Calculated properties

1. oxygen vacancy with incorporated nitrogen near the interface between amorphous Al2O3 and the amorphous InGa3Zn2O8 beneath it, distance from interface 1 into the amorphous Al2O3: 5.2 Å: HSE06 (remark: one site in one model; this method missed its lab check) (+3/+2) charge transition level above the VBM of amorphous InGa3Zn2O8 1.57 eV, (+2/+1) charge transition level above the VBM of amorphous InGa3Zn2O8 1.67 eV, (+2/0) charge transition level above the VBM of amorphous InGa3Zn2O8 1.73 eV, (+1/0) charge transition level above the VBM of amorphous InGa3Zn2O8 1.80 eV, (0/-1) charge transition level above the VBM of amorphous InGa3Zn2O8 2.24 eV
2. hydrogen interstitial close to the amorphous HfO2/amorphous InGa3Zn2O8 interface, distance to interface 1 = 6.3 Å, in a-InGa3Zn2O8, CN(O) = 1 at q = +1, CN(Ga) = 1 and CN(Zn) = 1 at q = -1: HSE06 (remark: one site in one model; one charge is only metastable; the glass itself may hold the carrier; includes a wider rearrangement of the stack; not converged with the cell's size; this method missed its lab check) (+1/-1) charge transition level above the VBM of amorphous InGa3Zn2O8 3.76 eV, thermodynamic transition level (+1/-1), energy below the conduction band minimum of amorphous InGa3Zn2O8 -0.90 eV, (+1/-1) charge transition level above the VBM of amorphous HfO2 3.38 eV, thermodynamic transition level (+1/-1), energy below the conduction band minimum of amorphous HfO2 2.17 eV